Calculations on CrO (space group P4$_{2}$/m) with r²SCAN+U yield a magnetic moment per atom of 0.50 Bohr magnetons per atom.
With r²SCAN, we obtain for MnFe3B (space group Cmcm) a magnetic moment per atom of 0.02 Bohr magnetons per atom.
With r²SCAN, we obtain for Os$_{8}$Al$_{9}$ (space group I4/mmm) a magnetic moment per atom of 0.00 Bohr magnetons per atom.
Calculations on ScV$_{6}$Ge$_{6}$ (space group P6/mmm) with r²SCAN yield a magnetic moment per atom of 0.00 Bohr magnetons per atom.
Calculations on TiRhGe (space group P$\bar{6}$2m) with r²SCAN yield a magnetic moment per atom of 0.00 Bohr magnetons per atom.
Calculations on NaCo2(PO4)2 (space group P1, no. 1) with r²SCAN yield a magnetic moment per atom of 0.00 Bohr magnetons per atom.
Calculations on GeAs$_{2}$S$_{5}$ (space group P2$_{1}$) with r²SCAN+D4 yield a magnetic moment per atom of 0.00 Bohr magnetons per atom.
Calculations on TlBiHf$_{2}$O$_{6}$ (space group R3) with r²SCAN yield a magnetic moment per atom of 0.00 Bohr magnetons per atom.
Calculations on Y$_{4}$CuFe$_{3}$O$_{12}$ (space group P$\bar{1}$) with r²SCAN+U yield a magnetic moment per atom of 0.15 Bohr magnetons per atom.
With r²SCAN, we obtain for BaBOF$_{3}$ (space group P2$_{1}$) a magnetic moment per atom of 0.00 Bohr magnetons per atom.
Calculations on BiCdO$_{2}$I (space group P4/mmm) with r²SCAN+rVV10 yield a magnetic moment per atom of 0.00 Bohr magnetons per atom.
Calculations on trirutile Bi$_{2}$MgO$_{6}$ with r²SCAN yield a magnetic moment per atom of 0.00 Bohr magnetons per atom.
Calculations on PdI2Br2 (space group Cmmm, no. 65) with rev-vdW-DF2 yield a magnetic moment per atom of 0.00 Bohr magnetons per atom.
With r²SCAN, we obtain for Cu$_{4}$V$_{2}$O$_{9}$ (space group P$\bar{1}$) a magnetic moment per atom of 0.00 Bohr magnetons per atom.
Calculations on KEuTa$_{2}$O$_{6}$ (space group Fm$\bar{3}$m) with r²SCAN yield a magnetic moment per atom of 0.70 Bohr magnetons per atom.
Calculations on Na$_{4}$Hg$_{3}$Sn (space group R$\bar{3}$m) with r²SCAN yield a magnetic moment per atom of 0.00 Bohr magnetons per atom.